Computed values

## amorphous SiO2 surface bearing 4.1 OH groups per nm², tetrakis(dimethylamido)hafnium adsorbed on a full inhibitor layer of tris(dimethylamino)(methyl)silane (bound by SiMe(NMe2)3 + H* → SiC5H15N2* + C2H7N; 1.4 per nm²), less one molecule per cell,, 1.45 nm² cell
ωB97M-V//r2SCAN+rVV10 results
remark: not checked against measurements; one patch of a glass that a learned potential made; the slab has a lower form
E_ads of the molecule (negative = bound): -1.26 eV

## Ru (0001), bare, RuO4 adsorbed on a full inhibitor layer of butanal (bound by butanal → C4H7O* + ½ H2; 3.8 per nm²), less one molecule per cell,, 1.57 nm² cell
optB88-vdW//r2SCAN+rVV10 results
remark: not checked against measurements; its electronic state is in doubt
E_ads of the molecule (negative = bound): -3.85 eV

## W (110), bare, H2O adsorbed on a full inhibitor layer of butanal (bound by butanal → C4H7O* + ½ H2; 4.0 per nm²), 1.48 nm² cell
r2SCAN+rVV10 results
remark: this method missed its lab check on layers' densities and losses
E_ads of the molecule (negative = bound): -0.81 eV

## a-Si3N4 with 4.3 NH2/nm² and 4.3 NH/nm², bis(tert-butylimido)bis(dimethylamido)molybdenum adsorbed on a full inhibitor layer of butanal (bound by butanal → C4H8O*; 0.9 per nm²), 1.16 nm² cell
r2SCAN+rVV10 results
remark: not checked against measurements; crowded by its periodic images; one patch of a glass that a learned potential made; the slab has a lower form
E_ads of the molecule (negative = bound): -1.23 eV

## amorphous Al2O3 surface bearing 7.2 OH groups per nm², HfCl4 adsorbed on a full inhibitor layer of ethanol (bound by EtOH + OH* → C2H5O* + H2O; 5.4 per nm²), less one molecule per cell,, 1.11 nm² cell
HSE06-D3(BJ)//r2SCAN+rVV10 results
remark: not checked against measurements; one patch of a glass that a learned potential made; the slab has a lower form
E_ads of the molecule (negative = bound): -1.57 eV